- V3W6Cr2 (No. 12): HSE06 calculated band gap 0.00 eV
- FeCoNi4 (No. 25), (110) face, 4.0 Å thick film: PBEsol (remark: doubtful) spin polarisation near the Fermi level -69.41 %
- Y4SeS7 (No. 1): r²SCAN CBM effective mass 0.44 m_0
- Hf2Ti3VN6 (No. 6), neutral Hf antisite on the Ti site (Hf_{Ti}) (site 2 of 3), 24 atoms per supercell, pure elements as reference: r²SCAN (remark: doubtful) energy of formation 0.12 eV